First-principles data

surface reaction N$_2$O(ad) → N$_2$(ad) + O(ad) on ethylbenzene-modified Ru(0001) (1.3 molecules nm⁻²), 1.59 nm² cell, PhEt: ethylbenzene by harmonic transition-state theory on RPBE//rev-vdW-DF2 -> log10(k$_1$/s⁻¹), forward step, T = 200 °C 9.8, log10(k$_1$/s⁻¹), forward step, T = 300 °C 10.4, log10(k$_1$/s⁻¹), forward step, T = 400 °C 10.8, log10 of the backward rate constant in site⁻¹ s⁻¹ at 300 °C and unit coverages -15.4, log10(s$_r$) at 300 °C, with s$_r$ the reactive sticking coefficient without blocking by the layer -3.2
reaction Ir(EtCp)(cod)* → Ir(cyclo[CCH2CH2CHCHCH2CH2CH])(EtCp)* + H* on Ir(211), cod: 1,5-cyclooctadiene by harmonic transition-state theory on r²SCAN+rVV10//rev-vdW-DF2 (remark: the same calculation in rev-vdW-DF2 missed its lab check on barriers; an adsorbate's ring lies on the surface, and has nearly left its metal) -> log10(k$_1$/s⁻¹), forward step, T = 200 °C 11.7, log10(k$_1$/s⁻¹), forward step, T = 300 °C 12.1, log10(k$_1$/s⁻¹), forward step, T = 400 °C 12.3, log10 of the backward rate constant in site⁻¹ s⁻¹ at 300 °C and unit coverages -5.2
HfSi(210) surface reaction HfBr$_2$* → HfBr* + Br* (Si-terminated slab, cell edges b < c < a) by harmonic transition-state theory on r²SCAN+rVV10//rev-vdW-DF2 (remark: the same calculation in rev-vdW-DF2 missed its lab check on barriers) -> log10(k$_1$/s⁻¹), forward step, T = 200 °C -0.6, log10(k$_1$/s⁻¹), forward step, T = 300 °C 1.7, log10(k$_1$/s⁻¹), forward step, T = 400 °C 3.4, log10 of the backward rate constant in site⁻¹ s⁻¹ at 300 °C and unit coverages 11.9
reaction AlH(N(CH3)2)* → Al(N(CH3)2)* + H* on Al-terminated D023-ZrAl3(110) by harmonic transition-state theory on r²SCAN+rVV10//rev-vdW-DF2 (remark: the same calculation in rev-vdW-DF2 missed its lab check on barriers) -> log10(k$_1$/s⁻¹), forward step, T = 200 °C 5.5, log10(k$_1$/s⁻¹), forward step, T = 300 °C 6.8, log10(k$_1$/s⁻¹), forward step, T = 400 °C 7.8, log10 of the backward rate constant in site⁻¹ s⁻¹ at 300 °C and unit coverages 9.4
the reaction AlH(CH3)2* → AlH(CH3)* + CH3* on Al-terminated RuAl(100) precovered with 2.5 acac per nm², 1.61 nm² cell, acac: acetylacetonate by harmonic transition-state theory on RPBE//rev-vdW-DF2 (remark: the layer rearranges into a higher form than its reference, and a lower one may exist) -> log10(k$_1$/s⁻¹), forward step, T = 200 °C 1.5, log10(k$_1$/s⁻¹), forward step, T = 300 °C 3.5, log10(k$_1$/s⁻¹), forward step, T = 400 °C 4.9, log10 of the backward rate constant in site⁻¹ s⁻¹ at 300 °C and unit coverages -2.6, log10(s$_r$) at 300 °C, with s$_r$ the reactive sticking coefficient without blocking by the layer -12.0
elementary step NH$_2$NH* + * → NHNH* + H* on Rh(100) by harmonic transition-state theory on optB88-vdW//rev-vdW-DF2 (remark: the same calculation in rev-vdW-DF2 missed its lab check on barriers) -> log10(k$_1$/s⁻¹), forward step, T = 200 °C 7.4, log10(k$_1$/s⁻¹), forward step, T = 300 °C 8.4, log10(k$_1$/s⁻¹), forward step, T = 400 °C 9.1, log10 of the backward rate constant in site⁻¹ s⁻¹ at 300 °C and unit coverages 0.9
Si$_3$H$_8$* + I* → SiH$_3$SiH$_2$SiH$_2$* + HI* on Si-terminated TaSi$_2$(10-12) with an I precoverage of 6.5 per nm², 1.53 nm² cell by harmonic transition-state theory on RPBE//rev-vdW-DF2 (remark: the surface itself rearranges; an adsorbed state may be short-lived; it may split as it lands; the barrier may be too high, as the path starts above the reactants' lowest state; the layer rearranges into a higher form than its reference, and a lower one may exist; the search may have missed a lower arrangement of the layer; a lower path, on which other bonds change too, may exist) -> log10 of the forward rate constant in s⁻¹ at 200 °C, per site at unit coverages -19.6, log10 of the forward rate constant in s⁻¹ at 300 °C, per site at unit coverages -14.2, log10 of the forward rate constant in s⁻¹ at 400 °C, per site at unit coverages -10.5
the reaction AlH(CH3)2* → Al(CH3)2* + H* on Al/Ni-terminated NiAl(110) precovered with 22.4 Ni per nm², 0.94 nm² cell by harmonic transition-state theory on optB88-vdW//rev-vdW-DF2 (remark: the same calculation in rev-vdW-DF2 missed its lab check on clean surfaces' barriers; the surface itself rearranges; the program warned about an electronic state; the layer rearranges into a higher form than its reference, and a lower one may exist; an adsorbed state may be short-lived; it may split as it lands) -> log10(k$_1$/s⁻¹), forward step, T = 200 °C 10.5, log10(k$_1$/s⁻¹), forward step, T = 300 °C 10.9, log10(k$_1$/s⁻¹), forward step, T = 400 °C 11.3